First-principles data

formula & symmetry & theory & remark & highest-frequency Γ mode without LO–TO splitting [cm-1] \\
\hline
HgCd3Se2Te2 & Cmm2 & r²SCAN & without LO-TO splitting & 171 \\